Calculated properties

Compound & Symmetry & System & Method & Remark & Result \\
\hline
Ti at the coincidence-site-lattice (CSL) interface of Cu(111) and trigonal Ta$_{2}$N(0001) with Ta termination & - & Γ = 1/0.72 atoms/nm², 13:9 interface supercell, twisted by 13.9°, Ta$_{2}$N lattice strained -1.2% and -1.2% & r2SCAN & not checked against measurements; an idealized interface, with no sites tried inside the Ta2N; the conductor would break within itself first & free-surface segregation energy from a substitutional site in bulk Cu (negative if bound) (solute on the Cu fracture surface) -0.18 eV \\
amorphous SiO$_{2}$ surface carrying 4.1 × 10¹⁴ OH/cm² & - & band of the Si-O stretch of OH bonded to Si (mixed with the motion of the slab's own bonds; the higher in wavenumber of 2 such; 2 modes per cell) at the reacting site after the step O-H* + SiMe3(NMe2) → O-SiMe2(NMe2)* + CH4, cell area 1.5 nm² & r2SCAN+rVV10 & such values missed their lab check in r2SCAN+rVV10; one small patch, and a learned potential made the glass; noisy force constants; the product may have lower forms & harmonic wavenumber of the band's lowest mode 983 cm-1; harmonic wavenumber of the band's highest mode 1009 cm-1; harmonic wavenumber (as seen by a field normal to the surface) 1005 cm-1; harmonic wavenumber (as seen by a field parallel to the surface) 983 cm-1 \\
reaction of AlF$_{3}$ with HI to form AlF$_{2}$I and HF in the gas phase & - & - & ωB97M-V//ωB97X-D3(BJ) & - & reaction enthalpy at 298 K 37.6 kJ/mol; Gibbs energy of reaction at 100 °C and 1 bar 34.5 kJ/mol; Gibbs energy of reaction at 200 °C and 1 bar 33.7 kJ/mol; Gibbs energy of reaction at 300 °C and 1 bar 32.8 kJ/mol; Gibbs energy of reaction at 400 °C and 1 bar 31.8 kJ/mol \\
bare Ru(0001) & - & etch step SF6(g) → 3 F (each on 1 Ru) + SF3 (near the surface, with no covalent bond to it), where the SF3 is held as a cation (SF6 breaking its S-F bond), 1.01 nm² cell & r2SCAN+rVV10 & - & Bader charge of the reacting Ru atom at the transition state 0.05 e; Bader charge of the reacting S atom at the transition state 3.48 e; Bader charge of the reacting F atom at the transition state -0.62 e \\
AlOs & No. 221 & off-center C on the Al site & r2SCAN + defect scattering theory & not checked against measurements; may not be converged with the cell's size; spin-orbit coupling would change it & residual resistivity in the dilute limit 5.14 μΩ cm per at.% \\
gas-phase DEA reaction HfCl$_{2}$(NH$_{3}$) + e⁻ → HfCl(NH$_{3}$)⁻ + Cl & - & - & r2SCAN-D4//ωB97X-D3(BJ) & not checked against measurements; a ground state's spin is unsure & thermochemical threshold energy at 0 K 4.83 eV \\
non-crystalline InGaZnO$_{4}$ with 6.9 surface OH groups per square nanometer & - & reaction HfCl4 → HfCl3* + Cl* at a full inhibitor layer of (dimethylamino)trimethylsilane (bound by SiMe3(NMe2) + H* → SiC3H9* + C2H7N; 3.4 per nm²), less one molecule per cell,, A = 1.16 nm², P = 10 Pa & transition-state theory on HSE06-D3(BJ)//r2SCAN+rVV10 & not checked against measurements; from a constrained structure, not a true saddle; one patch of a glass that a learned potential made; the slab has a lower form; the top may be a constrained point on the way into the layer; with estimated vibrations & Arrhenius activation energy of the reaction from the adsorbed state (250 °C) 0.11 eV; log10 of the rate constant of the reaction from the adsorbed state in s⁻¹ (250 °C) 11.1; log10 of the reverse rate constant in s⁻¹ (250 °C) -2.0; log10 of the forward rate per site in s⁻¹, ignoring the reverse reaction (250 °C) 3.7 \\
gaseous ReOCl & - & name: chlorooxorhenium & binary-encounter-Bethe (BEB) theory on Hartree-Fock orbitals with an ωB97M-V threshold & not checked against measurements; Hartree-Fock's electronic state may differ from DFT's & total electron-impact ionization cross section at 10 eV 0.0581 Å²; total electron-impact ionization cross section at 12 eV 0.366 Å²; total electron-impact ionization cross section at 15 eV 1.20 Å²; total electron-impact ionization cross section at 20 eV 3.25 Å²; total electron-impact ionization cross section at 30 eV 6.04 Å²; total electron-impact ionization cross section at 50 eV 8.33 Å² \\
Si$_{2}$Cl$_{6}$ on chlorinated monoclinic HfO$_{2}$($\bar{1}$11) with 2.3 terminal and 6.9 bridging Cl per nm² & - & molecular adsorption, coverage 0.76 nm⁻² & r2SCAN+rVV10 & - & deformation energy of the surface 0.00 eV; deformation energy of the adsorbate 0.08 eV; interaction energy of the deformed adsorbate and surface -0.54 eV; nonlocal dispersion term of the adsorption energy -0.41 eV \\
W(110), with half a layer of O in threefold hollows (2×1) & - & recoil ejection of O from the surface, kick along the outward normal to the O atom, which has 3 O-W bonds to the surface and is outermost, 1.13 nm² cell at 0 K & r2SCAN & - & mean length of its O-W bonds to the surface (before the kick) 2.05 Å; Bader charge of the kicked O (before the kick) -1.04 e; mean Bader charge of the W bonded to it (before the kick) 0.51 e \\
Hf$_{0.5}$Zr$_{0.5}$O$_{2}$ (polar orthorhombic Pca2₁) doped with Gd on 6.25% of the cation sublattice and charge-balanced by vacancies on 1.56% of O sites & - & stress-free, one Hf$_{15}$Zr$_{15}$Gd$_{2}$O$_{63}$ SQS, homogeneous ferroelectric reversal, oxygen shifting across the cation planes via the Pbcm phase & r2SCAN+rVV10 & not checked against measurements & switching barrier 142.4 meV per formula unit; energy of the reversed state relative to the start, with the dopants left in place 4.0 meV per formula unit; spontaneous polarization (half the charge switched along c) 66.0 μC/cm² \\
S-substituted ZnO (P63mc, O-site dopant fraction 2.78%, dopant concentration 1.2×10²¹ cm⁻³) & - & without spin-orbit coupling, periodic arrangement of neutral dopant atoms, undoped bulk r2SCAN cell dimensions & r2SCAN & the same calculation in HSE06 missed its lab check & calculated change in the band gap on doping (between the host-like band edges) -0.004 eV \\
gas-phase dissociative ionization e⁻ + IrCp(N2) → IrCp⁺ + N2 + 2 e⁻ & - & - & ωB97M-V//ωB97X-D3(BJ) & not checked against measurements & thermochemical threshold energy at 0 K 7.77 eV \\
two-atom system of uncharged K and Os in free space & - & lowest unrestricted SCF solution located & scalar-relativistic r2SCAN & - & expectation value of S² (1.3 Å apart) 0.76; expectation value of S² (1.4 Å apart) 0.75; expectation value of S² (1.5 Å apart) 0.75; expectation value of S² (1.6 Å apart) 0.76; expectation value of S² (1.8 Å apart) 0.77; expectation value of S² (2 Å apart) 3.81 \\
reaction Sc(CH3NC(CH3)NCH2)* → Sc* + CH3NC(CH3)NCH2* on Al/Sc-terminated Al3Sc(111) precovered with 12.1 N per nm² & - & surface cell area 1.16 nm² & r2SCAN+rVV10//rev-vdW-DF2 & the same calculation in rev-vdW-DF2 missed its lab check on clean surfaces' barriers; the layer has a lower arrangement that the search missed; the surface itself rearranges; counts from the reactant's rearranged layer; the top may be too high, as its layer is in a higher form than the reactant's; may include a further rebuilding of the surface; only an estimate, as no saddle converged; it binds differently on the clean surface; the clean surface's value is doubtful & energy of the transition state less that on the clean surface, both relative to the gas -2.45 eV \\
indium gallium oxide (amorphous, 1 In per 1 Ga) & - & Ga atom (bonded to 5 O at 1.81 to 2.11 Å), quenched sample no. 4, free of defects & LAK on r2SCAN geometries & such values missed their lab check; a learned potential made the glass & quadrupole coupling C_Q of ⁷¹Ga -19.1 MHz \\
In-Ga-Zn oxide (amorphous, 1:1:2 metal atomic ratio) & - & O atom (bonded to 2 In, 1 Ga and 1 Zn; 3.87 Å from the defect) at an O vacancy holding one H (charge +1; as H on metal; the missing O was bonded to 3 In and 1 Zn; nearest metals Zn at 1.9 Å, In at 2.2 Å, In at 2.3 Å, In at 2.7 Å and Zn at 3.6 Å) & HSE06 on r2SCAN geometries & such values missed their lab check; a learned potential made the glass; includes a lasting rearrangement of the glass; the sign means little, as η is near 1 & quadrupole coupling C_Q of ¹⁷O 2.66 MHz \\
elementary step Al(acac)(CH$_{3}$CH(CH$_{2}$)CH$_{3}$)2* → Al(acac)(CH$_{3}$CH(CH$_{2}$)CH$_{3}$)* + CH$_{3}$CH(CH$_{2}$)CH$_{3}$* over IrAl(110) with mixed Al/Ir termination & - & acac: acetylacetonate & r2SCAN+rVV10//rev-vdW-DF2 & this method puts whole depositions too far uphill & reaction energy (each species adsorbed separately) -1.14 eV \\
SiCl adsorbed on Rh(211) & - & - & RPBE//rev-vdW-DF2 & the same calculation in rev-vdW-DF2 missed its lab check & formation energy (against SiH4(g), HCl(g) and H2(g)) -2.98 eV \\
glassy AlOF & - & reaction Al* + 3 F* + 2 Hacac(g) → Al vacancy + AlF(acac)2(g) + 2 HF(g) at a top Al atom (originally bonded to 4 F and 2 O), for a reconstructed variant of the surface, lateral cell area 1.39 nm² & RPBE//r2SCAN+rVV10 & r2SCAN+rVV10 missed its lab check on which materials etch; one site of one small amorphous model & overall reaction energy per atom removed 2.53 eV \\
wurtzite AlN containing 16.7 at.% gadolinium relative to total cations & - & (0001) thin film under 0% biaxial strain, one quasirandom Al$_{40}$Gd$_{8}$N$_{48}$ supercell & LDA & not checked against measurements & longitudinal sound speed along c at open circuit 8.32 km/s \\
SiF3 adsorbed on Si-terminated tetragonal MoSi2(112) & - & - & rev-vdW-DF2 & this method missed its lab check & formation energy (against HF(g), SiH4(g) and H2(g)) -4.62 eV \\
bixbyite In2O3 & Ia-3 & interstitial Zn, charge +2 & r2SCAN & - & distance from Zn to In (the 2nd to 4th nearest In) 2.66 Å; stretching force constant between Zn and In (the 2nd to 4th nearest In) 5.5 eV/Å² \\
Mg and Sn co-doped wurtzite AlN (4.17% and 4.17% of cation sites, respectively) & - & 0 GPa, Al$_{44}$Mg$_{2}$Sn$_{2}$N$_{48}$ quasirandom supercell, single configuration, one polar domain & r2SCAN & not checked against measurements & elastic constant C11 387 GPa; elastic constant C12 134 GPa; elastic constant C13 104 GPa; elastic constant C33 364 GPa; elastic constant C44 116 GPa \\
symmetrical tilt grain boundary (10$\bar{1}$3)[1$\bar{2}$10] in hcp rhenium & - & - & r2SCAN & - & radius of the largest interstitial hole, to the nearest nucleus 2.08 Å \\
hydroxylated hexagonal La$_{2}$O$_{3}$(0001) (10.0 OH/nm²) & - & full inhibitor layer of butanethiol (bound by BuSH + OH* → C4H9S* + H2O), 5.8 molecules per nm² in a 1.20 nm² surface cell & r2SCAN+rVV10 & the slab has a lower form & diameter of the widest opening once the most weakly held molecule is removed 2.3 Å; fraction of the surface covered by the molecules' van der Waals spheres 0.98; diameter of the widest opening 0.8 Å; mean height of the molecules' top atoms above the surface 6.4 Å \\
otherwise clean adatom-terminated Si(111)(2×2) & - & reaction Cl* + H* → HCl(g) (recombinative desorption) at an adatom and the nearest rest atom (Si-Cl and Ge-H), 1.54 nm² surface cell & rev-vdW-DF2//r2SCAN+rVV10 & not checked against measurements & reaction energy (to the separated products) 1.92 eV; reaction energy (to the adsorbed products, before desorption) 1.61 eV; desorption energy of the gaseous product 0.31 eV \\
the reaction Al(dmap)(CH3)* → Al(dmap)* + CH3* on Ni(111) & - & dmap: 1-dimethylamino-2-propoxide & RPBE//rev-vdW-DF2 & this method puts whole depositions too far uphill & reaction energy (each species adsorbed separately) -0.35 eV \\
the gas-phase reaction La(iPrCp)3 → La(iPrCp)2 + iPrCp & - & - & PBE0-D3(BJ) & not checked against measurements & bond dissociation enthalpy at 298 K 406.8 kJ/mol; reaction entropy at 298 K and 1 bar 221 J/(mol K) \\
fluorine-functionalized amorphous Al$_{2}$O$_{3}$ at a coverage of 7.2 F/nm² & - & reaction MoO2Cl2 → MoO2Cl* + Cl* at a full inhibitor layer of aniline (bound by aniline → aniline*; 0.9 per nm²), A = 1.11 nm², P = 10 Pa & transition-state theory on optB88-vdW//r2SCAN+rVV10 & not checked against measurements; from a constrained structure, not a true saddle; one patch of a glass that a learned potential made; the constraint may raise the top; the slab has a lower form; with estimated vibrations & Arrhenius activation energy of the reaction from the adsorbed state (400 °C) 0.68 eV; log10 of the rate constant of the reaction from the adsorbed state in s⁻¹ (400 °C) 8.1; log10 of the forward rate per site in s⁻¹, ignoring the reverse reaction (400 °C) 1.8 \\
gaseous Mo(CO)5(PMe3) & - & name: pentacarbonyl(trimethylphosphine)molybdenum & PBE0-D3(BJ)//ωB97X-D3(BJ) & not checked against measurements; more diffuse functions might bind the anion more; the ion is at best metastable & anion vertical detachment energy 0.33 eV \\
the reaction NO* → N* + O* on Al-terminated Al3Ti(110) & - & - & rev-vdW-DF2 & this method missed its lab check & activation barrier from the adsorbed reactant 0.07 eV \\